Simulation summary

- HgSO4 in Pmn21: HSE06+BSE refractive index at 589 nm with excitons 1.986; vs measured: refractive index = 1.81 (at 589 nm, middle principal value)
- Al₆NP₅ in Pmm2: PBEsol (remark: without LO-TO splitting) top optical phonon 639 cm-1
- V₂AgCu in P4mm: rev-vdW-DF2 energy of formation 0.2 eV/atom
- ordered Ga₀.₈Al₀.₂P₀.₆As₀.₄ in R3m: r2SCAN (remark: without LO-TO splitting) top optical phonon 427 cm-1
- Ag2MgHgF6 in R3, on the lattice of Na2MgHgF6: r2SCAN+SOC calculated band gap 1.4 eV
- LiSnAs in P6₃mc: PET-MAD-S 1.6 (machine-learned potential) energy of formation -0.2 eV/atom
- N2O in Pnma, at 4 GPa: HSE06+D3 longest distance from O to its first shell of neighbours 1.185 Å, change in volume -22.98 %
- SnPbSi₂O₈ in Cmm2: PBEsol bulk modulus 209 GPa